{"compound": "Al3Sc2GaN6", "space_group": "Amm2", "system": "N-site C (CN) (site 4 of 6), 1 in 12", "method": "SevenNet-0 (machine-learned potential)", "remark": "doubtful: it relaxed to a cell whose proportions differ from the given one's by over 8%", "energy of substitution [eV]": 2.88}
{"compound": "NaCl-type erbium monophosphide(001)", "system": "5.6 Å film", "method": "PBEsol", "remark": "not the ground state", "magnetization M [μB/atom]": 1.38}
{"compound": "Pb3Sr", "space_group": "Pm-3m", "method": "PBEsol", "near-Fermi-level density of states (DOS, window half-width ≈ 0.4 eV) [states/eV per atom]": 0.405}
{"compound": "ordered Hf0.5Zr0.5O2(100)", "space_group": "Pmmn", "system": "5.3 Å film", "method": "PBE0@PBE", "E_vac − E_CBM [eV]": 1.07}
{"compound": "α-cristobalite silicon(IV) oxide(100)", "space_group": "P4_12_12", "system": "5.1 Å film", "expt.": "SiO2 (amorphous): ionisation energy 9.4 eV", "method": "PBE", "ionization energy [eV]": 8.53}
{"compound": "theta-aluminum(III) oxide", "space_group": "C2/m", "system": "neutral Al vacancy (VAl) (4-fold site), 30-atom cell, O-rich", "method": "SevenNet-0 (machine-learned potential)", "E_form [eV]": 4.08}
{"compound": "NiClI", "space_group": "R3m", "system": "2D form, 2 layers", "method": "PBE+D3(BJ)", "energy of cleavage [J m⁻²]": 0.33}
{"compound": "Ge5C", "space_group": "I-4m2", "method": "PBEsol", "near-Fermi-level density of states (DOS, window half-width ≈ 0.2 eV) [states/eV per atom]": 0.116}
{"compound": "SnHf(001)", "space_group": "P2_13", "system": "5.6 Å film", "method": "PBEsol", "WF [eV]": 4.00}
{"compound": "NaCl-type hafnium(IV) carbide", "system": "neutral Hf vacancy (VHf), 32-atom cell, Hf-rich", "method": "PBEsol", "E_form [eV]": 9.49}
{"compound": "HfTi2CN2", "space_group": "Imm2", "system": "Ti-site Mo (MoTi) (site 2 of 2), 1 in 10", "method": "PBEsol", "energy of substitution [eV]": 2.46}
{"compound": "Si2CGe", "space_group": "P63mc", "system": "(10-10) surface, 8.8 Å film", "method": "PBE+D3(BJ)", "near-Fermi-level density of states (DOS, window half-width ≈ 0.2 eV) [states/eV per atom]": 0.368}
{"compound": "Al2InAs3", "space_group": "I-4m2", "method": "PET-OMat-S (machine-learned potential)", "volume per atom [Å^3/atom]": 25.4}
{"compound": "rucklidgeite (PbBi2Te4)", "space_group": "R-3m", "method": "rev-vdW-DF2", "volume per atom [Å^3/atom]": 34.7}
{"compound": "WSSe", "space_group": "P-3m1", "method": "PBE+D3(BJ)", "lattice constant a [Å]": 3.216, "unit-cell parameter c [Å]": 12.47}
{"compound": "ordered Sn0.5Si0.5O2(100)", "space_group": "P-42_1m", "system": "6.7 Å film", "method": "rigid-ion Morse (force field)", "surface energy γ [J m⁻²]": 1.56}
{"compound": "W2Nb2ZrTa", "space_group": "Pmma", "method": "LAK", "near-Fermi-level density of states (DOS, window half-width ≈ 0.4 eV) [states/eV per atom]": 0.495}
{"compound": "ordered W0.5Mo0.5S1.5Se0.5", "space_group": "P3m1", "system": "neutral S on the Se site (SSe), 24-atom cell, from the pure elements", "method": "rev-vdW-DF2", "remark": "doubtful: it includes the strain energy of another functional's geometry", "E_form [eV]": -0.65}
{"compound": "WS3 (tungsten(VI) sulfide)", "space_group": "P4/ncc", "system": "2D form, 2 layers", "method": "rev-vdW-DF2", "ionization energy [eV]": 5.93}
{"compound": "IrSbTe", "space_group": "Pca2_1", "method": "HSE06@PBE", "calculated bandgap [eV]": 1.13}
{"compound": "ordered YbSe0.5S0.5", "space_group": "P4/mmm", "method": "r2SCAN+rVV10", "remark": "doubtful: it includes the strain energy of another functional's geometry", "energy of mixing ΔE_mix (reference states: YbSe and YbS, both in space group Fm-3m) [meV atom⁻¹]": 19.09}
{"compound": "zeta-Nb4C3(11-20)", "system": "6.2 Å film", "method": "PBE", "remark": "doubtful: it includes the strain energy of another functional's geometry", "surface energy γ [J m⁻²]": 3.11}
{"compound": "Fe2BaP2O8(100)", "space_group": "P-1", "system": "8.1 Å film", "method": "r2SCAN", "E_vac − E_CBM [eV]": 3.67}
{"compound": "ordered Ca0.5Ba0.5Hf0.5Zr0.5O3", "space_group": "Pm", "method": "r2SCAN", "calculated bandgap [eV]": 4.09}
{"compound": "Ba2FeTaO6", "space_group": "P4/mmm", "method": "PBE", "largest on-site spin moment [μ_B]": 3.558, "G_Hill [GPa]": 84.07, "Young's modulus (Voigt–Reuss–Hill average) [GPa]": 208.8, "C11 [GPa]": 291.4, "C12 [GPa]": 77.91, "C13 [GPa]": 88.66}
{"compound": "VB2 (vanadium diboride)", "system": "(11-20)-oriented film, about 8 Å thick, with Ta for the outermost V", "method": "r2SCAN", "WF [eV]": 4.54}
{"compound": "ordered Cd0.6Hg0.4S0.4Te0.6", "space_group": "Cm", "method": "LDA", "lattice constant a [Å]": 22.70, "b-axis lattice constant [Å]": 4.357, "unit-cell parameter c [Å]": 6.120, "volumetric mass density [g/cc]": 6.753, "avg. NN distance rNN [Å]": 2.613, "conventional unit cell angle β [°]": 105.6}
{"compound": "Cu3In2AlO6", "space_group": "C2/m", "system": "neutral Cu vacancy (4-fold site), 36-atom cell", "method": "PBEsol", "largest on-site spin moment [μ_B]": 0.140}
{"compound": "TiAl2(111)", "space_group": "Fm-3m", "system": "17.8 Å film", "method": "SCAN", "near-Fermi-level density of states (DOS, window half-width ≈ 0.2 eV) [states/eV per atom]": 0.770}
{"compound": "Zr2CN", "space_group": "P-3m1", "system": "neutral Zr vacancy (VZr) (next to 6 C), 36-atom cell, from the pure elements", "method": "SCAN", "remark": "doubtful: it includes the strain energy of another functional's geometry", "E_form [eV]": 8.64}
{"compound": "NbTaC", "space_group": "P3m1", "system": "Nb-site vanadium, 11.1% V", "method": "PBE", "near-Fermi-level density of states (DOS, window half-width ≈ 0.4 eV) [states/eV per atom]": 0.386}
{"compound": "ZnS (zinc monosulfide)", "space_group": "P3m1", "system": "neutral Zn vacancy (VZn) (site 1 of 8), 48-atom cell", "method": "PBEsol+D3", "remark": "doubtful: the moment doesn't fit the electron count, so bands are partly filled on this k-mesh", "net spin magnetic moment per cell [μ_B]": 0.892, "largest on-site spin moment [μ_B]": 0.191}